Calculations on a single gas-phase pair of neutral Pd and Re atoms (unrestricted formalism, lowest electronic state obtained) with scalar-relativistic r²SCAN yield a ⟨S²⟩ at 1.5 Å of 0.76, a ⟨S²⟩ at 1.6 Å of 3.77, a ⟨S²⟩ at 1.8 Å of 8.79, a ⟨S²⟩ at 2 Å of 8.80 and a ⟨S²⟩ at 2.2 Å of 8.84.

Calculations on a single gas-phase pair of neutral C and Co atoms (unrestricted formalism, lowest electronic state obtained) with scalar-relativistic r²SCAN yield a ⟨S²⟩ at 0.35 Å of 3.75, a ⟨S²⟩ at 0.4 Å of 3.75, a ⟨S²⟩ at 0.45 Å of 3.75, a ⟨S²⟩ at 0.5 Å of 3.75, a ⟨S²⟩ at 0.6 Å of 0.75 and a ⟨S²⟩ at 0.7 Å of 0.75.

With scalar-relativistic r²SCAN, we obtain for a single gas-phase pair of neutral Ni and La atoms (unrestricted formalism, lowest electronic state obtained) a ⟨S²⟩ at 0.7 Å of 3.75, a ⟨S²⟩ at 0.8 Å of 0.78, a ⟨S²⟩ at 0.9 Å of 0.81, a ⟨S²⟩ at 1 Å of 0.78, a ⟨S²⟩ at 1.1 Å of 0.78 and a ⟨S²⟩ at 1.2 Å of 0.78.

Calculations on a single gas-phase pair of neutral Se and Ag atoms (unrestricted formalism, lowest electronic state obtained) with scalar-relativistic r²SCAN yield a ⟨S²⟩ at 2.2 Å of 0.76.

With scalar-relativistic r²SCAN, we obtain for an isolated pair of neutral Ne and Sc atoms (lowest electronic state found, spin-unrestricted) a ⟨S²⟩ at 0.125 Å of 0.75, a ⟨S²⟩ at 0.15 Å of 0.75, a ⟨S²⟩ at 0.2 Å of 0.75, a ⟨S²⟩ at 0.25 Å of 0.76, a ⟨S²⟩ at 0.3 Å of 0.75 and a ⟨S²⟩ at 0.35 Å of 0.75.

Calculations on a single gas-phase pair of neutral Ne and Bi atoms (unrestricted formalism, lowest electronic state obtained) with scalar-relativistic r²SCAN yield a ⟨S²⟩ at 3.25 Å of 3.75 and a ⟨S²⟩ at 3.5 Å of 3.75.

Calculations on a single gas-phase pair of neutral Cr and Te atoms (unrestricted formalism, lowest electronic state obtained) with scalar-relativistic r²SCAN yield a ⟨S²⟩ at 0.7 Å of 2.02, a ⟨S²⟩ at 0.8 Å of 2.01, a ⟨S²⟩ at 0.9 Å of 2.00, a ⟨S²⟩ at 1 Å of 2.01, a ⟨S²⟩ at 1.1 Å of 6.01 and a ⟨S²⟩ at 1.2 Å of 6.01.

Calculations on a single gas-phase pair of neutral Ru and Au atoms (unrestricted formalism, lowest electronic state obtained) with scalar-relativistic r²SCAN yield a ⟨S²⟩ at 0.9 Å of 3.76, a ⟨S²⟩ at 1 Å of 3.76, a ⟨S²⟩ at 1.1 Å of 3.76, a ⟨S²⟩ at 1.2 Å of 3.76, a ⟨S²⟩ at 1.3 Å of 3.76 and a ⟨S²⟩ at 1.4 Å of 3.76.

With scalar-relativistic r²SCAN, we obtain for a single gas-phase pair of neutral S and Hg atoms (unrestricted formalism, lowest electronic state obtained) a ⟨S²⟩ at 0.3 Å of 0.00, a ⟨S²⟩ at 0.35 Å of 0.00, a ⟨S²⟩ at 0.4 Å of 0.00, a ⟨S²⟩ at 0.45 Å of 0.00, a ⟨S²⟩ at 0.5 Å of 0.00 and a ⟨S²⟩ at 0.6 Å of 0.30.

Calculations on a single gas-phase pair of neutral F and Au atoms (unrestricted formalism, lowest electronic state obtained) with scalar-relativistic r²SCAN yield a ⟨S²⟩ at 0.25 Å of 0.00, a ⟨S²⟩ at 0.3 Å of 0.00, a ⟨S²⟩ at 0.35 Å of 0.00, a ⟨S²⟩ at 0.4 Å of 0.00, a ⟨S²⟩ at 0.45 Å of 0.00 and a ⟨S²⟩ at 0.5 Å of 0.00.

Calculations on a single gas-phase pair of neutral H and Lu atoms (unrestricted formalism, lowest electronic state obtained) with scalar-relativistic r²SCAN yield a ⟨S²⟩ at 1.3 Å of 0.00, a ⟨S²⟩ at 1.4 Å of 0.00 and a ⟨S²⟩ at 1.5 Å of 0.00.

With scalar-relativistic r²SCAN, we obtain for a single gas-phase pair of neutral Ne and Mn atoms (unrestricted formalism, lowest electronic state obtained) a ⟨S²⟩ at 0.9 Å of 0.76, a ⟨S²⟩ at 1 Å of 3.77, a ⟨S²⟩ at 1.1 Å of 3.77, a ⟨S²⟩ at 1.2 Å of 3.77, a ⟨S²⟩ at 1.3 Å of 3.80 and a ⟨S²⟩ at 1.4 Å of 8.81.

Calculations on an isolated pair of neutral Cl and Ta atoms (lowest electronic state found, spin-unrestricted) with scalar-relativistic r²SCAN yield a ⟨S²⟩ at 0.7 Å of 2.00, a ⟨S²⟩ at 0.8 Å of 0.00, a ⟨S²⟩ at 0.9 Å of 0.00, a ⟨S²⟩ at 1 Å of 0.00, a ⟨S²⟩ at 1.1 Å of 2.01 and a ⟨S²⟩ at 1.2 Å of 1.00.

With scalar-relativistic r²SCAN, we obtain for a single gas-phase pair of neutral Ba and Tl atoms (unrestricted formalism, lowest electronic state obtained) a ⟨S²⟩ at 0.9 Å of 3.77, a ⟨S²⟩ at 1 Å of 1.76, a ⟨S²⟩ at 1.1 Å of 0.76, a ⟨S²⟩ at 1.2 Å of 0.76, a ⟨S²⟩ at 1.3 Å of 0.76 and a ⟨S²⟩ at 1.4 Å of 0.76.

Calculations on a single gas-phase pair of neutral He and Hg atoms (unrestricted formalism, lowest electronic state obtained) with scalar-relativistic r²SCAN yield a ⟨S²⟩ at 0.8 Å of 0.00, a ⟨S²⟩ at 0.9 Å of 0.00, a ⟨S²⟩ at 1 Å of 0.00, a ⟨S²⟩ at 1.1 Å of 0.00, a ⟨S²⟩ at 1.2 Å of 0.00 and a ⟨S²⟩ at 1.3 Å of 0.00.

With scalar-relativistic r²SCAN, we obtain for a single gas-phase pair of neutral Zn and Ta atoms (unrestricted formalism, lowest electronic state obtained) a ⟨S²⟩ at 0.35 Å of 3.76, a ⟨S²⟩ at 0.4 Å of 0.76, a ⟨S²⟩ at 0.45 Å of 0.75, a ⟨S²⟩ at 0.5 Å of 0.76, a ⟨S²⟩ at 0.6 Å of 3.76 and a ⟨S²⟩ at 0.7 Å of 3.76.

Calculations on a single gas-phase pair of neutral F and Bi atoms (unrestricted formalism, lowest electronic state obtained) with scalar-relativistic r²SCAN yield a ⟨S²⟩ at 0.6 Å of 0.00, a ⟨S²⟩ at 0.7 Å of 0.00, a ⟨S²⟩ at 0.8 Å of 0.00, a ⟨S²⟩ at 0.9 Å of 2.01, a ⟨S²⟩ at 1 Å of 2.01 and a ⟨S²⟩ at 1.1 Å of 2.01.

With scalar-relativistic r²SCAN, we obtain for an isolated pair of neutral Hg atoms (lowest electronic state found, spin-unrestricted) a ⟨S²⟩ at 1 Å of 2.01, a ⟨S²⟩ at 1.1 Å of 2.01, a ⟨S²⟩ at 1.2 Å of 2.01, a ⟨S²⟩ at 1.3 Å of 2.01, a ⟨S²⟩ at 1.4 Å of 2.01 and a ⟨S²⟩ at 1.5 Å of 2.01.

With scalar-relativistic r²SCAN, we obtain for a single gas-phase pair of neutral F and Ni atoms (unrestricted formalism, lowest electronic state obtained) a ⟨S²⟩ at 0.125 Å of 0.75, a ⟨S²⟩ at 0.15 Å of 0.75, a ⟨S²⟩ at 0.2 Å of 0.75, a ⟨S²⟩ at 0.25 Å of 0.75, a ⟨S²⟩ at 0.3 Å of 0.76 and a ⟨S²⟩ at 0.35 Å of 0.78.

Calculations on a single gas-phase pair of neutral Y and Ag atoms (unrestricted formalism, lowest electronic state obtained) with scalar-relativistic r²SCAN yield a ⟨S²⟩ at 1.3 Å of 2.03, a ⟨S²⟩ at 1.4 Å of 2.08, a ⟨S²⟩ at 1.5 Å of 2.01, a ⟨S²⟩ at 1.6 Å of 2.01, a ⟨S²⟩ at 1.8 Å of 2.01 and a ⟨S²⟩ at 2 Å of 0.79.

With scalar-relativistic r²SCAN, we obtain for a single gas-phase pair of neutral Mo and Bi atoms (unrestricted formalism, lowest electronic state obtained) a ⟨S²⟩ at 0.4 Å of 0.76, a ⟨S²⟩ at 0.45 Å of 3.76, a ⟨S²⟩ at 0.5 Å of 1.73, a ⟨S²⟩ at 0.6 Å of 0.75, a ⟨S²⟩ at 0.7 Å of 0.75 and a ⟨S²⟩ at 0.8 Å of 0.75.

With scalar-relativistic r²SCAN, we obtain for a single gas-phase pair of neutral Kr and Cs atoms (unrestricted formalism, lowest electronic state obtained) a ⟨S²⟩ at 2.2 Å of 0.75, a ⟨S²⟩ at 2.4 Å of 0.75, a ⟨S²⟩ at 2.6 Å of 0.75, a ⟨S²⟩ at 2.8 Å of 0.75, a ⟨S²⟩ at 3 Å of 0.75 and a ⟨S²⟩ at 3.25 Å of 0.75.

Calculations on a system of two uncharged Cr atoms in free space (unrestricted formalism, lowest electronic state obtained) with scalar-relativistic r²SCAN yield a ⟨S²⟩ at 0.5 Å of 0.00, a ⟨S²⟩ at 0.6 Å of 0.00, a ⟨S²⟩ at 0.7 Å of 0.00, a ⟨S²⟩ at 0.8 Å of 0.00, a ⟨S²⟩ at 0.9 Å of 0.00 and a ⟨S²⟩ at 1 Å of 0.00.

With scalar-relativistic r²SCAN, we obtain for a single gas-phase pair of neutral Pd and Cs atoms (unrestricted formalism, lowest electronic state obtained) a ⟨S²⟩ at 0.8 Å of 3.76, a ⟨S²⟩ at 0.9 Å of 0.76, a ⟨S²⟩ at 1 Å of 0.76, a ⟨S²⟩ at 1.1 Å of 0.75, a ⟨S²⟩ at 1.2 Å of 0.75 and a ⟨S²⟩ at 1.3 Å of 0.75.

With scalar-relativistic r²SCAN, we obtain for a single gas-phase pair of neutral Si and Re atoms (unrestricted formalism, lowest electronic state obtained) a ⟨S²⟩ at 1.2 Å of 0.87, a ⟨S²⟩ at 1.3 Å of 3.77, a ⟨S²⟩ at 1.4 Å of 3.77, a ⟨S²⟩ at 1.5 Å of 3.78, a ⟨S²⟩ at 1.6 Å of 3.78 and a ⟨S²⟩ at 1.8 Å of 3.79.

Calculations on a single gas-phase pair of neutral Ru and Te atoms (unrestricted formalism, lowest electronic state obtained) with scalar-relativistic r²SCAN yield a ⟨S²⟩ at 0.35 Å of 2.02, a ⟨S²⟩ at 0.4 Å of 6.01, a ⟨S²⟩ at 0.45 Å of 2.01, a ⟨S²⟩ at 0.5 Å of 6.01, a ⟨S²⟩ at 0.6 Å of 2.01 and a ⟨S²⟩ at 0.7 Å of 2.01.

With scalar-relativistic r²SCAN, we obtain for a single gas-phase pair of neutral P and Rb atoms (unrestricted formalism, lowest electronic state obtained) a ⟨S²⟩ at 0.2 Å of 2.01, a ⟨S²⟩ at 0.25 Å of 2.00, a ⟨S²⟩ at 0.3 Å of 2.00, a ⟨S²⟩ at 0.35 Å of 2.01, a ⟨S²⟩ at 0.4 Å of 2.00 and a ⟨S²⟩ at 0.45 Å of 2.00.

Calculations on a single gas-phase pair of neutral Mn and Bi atoms (unrestricted formalism, lowest electronic state obtained) with scalar-relativistic r²SCAN yield a ⟨S²⟩ at 2.4 Å of 7.01.

Calculations on a single gas-phase pair of neutral Te and Ta atoms (unrestricted formalism, lowest electronic state obtained) with scalar-relativistic r²SCAN yield a ⟨S²⟩ at 0.9 Å of 0.75, a ⟨S²⟩ at 1 Å of 0.75, a ⟨S²⟩ at 1.1 Å of 0.75, a ⟨S²⟩ at 1.2 Å of 0.78, a ⟨S²⟩ at 1.3 Å of 0.80 and a ⟨S²⟩ at 1.4 Å of 3.77.

With scalar-relativistic r²SCAN, we obtain for an isolated pair of neutral Ga and Pt atoms (lowest electronic state found, spin-unrestricted) a ⟨S²⟩ at 0.35 Å of 3.75, a ⟨S²⟩ at 0.4 Å of 3.75, a ⟨S²⟩ at 0.45 Å of 3.75, a ⟨S²⟩ at 0.5 Å of 0.76, a ⟨S²⟩ at 0.6 Å of 0.76 and a ⟨S²⟩ at 0.7 Å of 0.76.

Calculations on a single gas-phase pair of neutral O and Ge atoms (unrestricted formalism, lowest electronic state obtained) with scalar-relativistic r²SCAN yield a ⟨S²⟩ at 1 Å of 0.00, a ⟨S²⟩ at 1.1 Å of 0.00, a ⟨S²⟩ at 1.2 Å of 0.00, a ⟨S²⟩ at 1.3 Å of 0.00 and a ⟨S²⟩ at 1.4 Å of 0.00.

With scalar-relativistic r²SCAN, we obtain for a single gas-phase pair of neutral Ni and Te atoms (unrestricted formalism, lowest electronic state obtained) a ⟨S²⟩ at 0.3 Å of 2.00, a ⟨S²⟩ at 0.35 Å of 1.00, a ⟨S²⟩ at 0.4 Å of 2.00, a ⟨S²⟩ at 0.45 Å of 0.00, a ⟨S²⟩ at 0.5 Å of 0.00 and a ⟨S²⟩ at 0.6 Å of 0.00.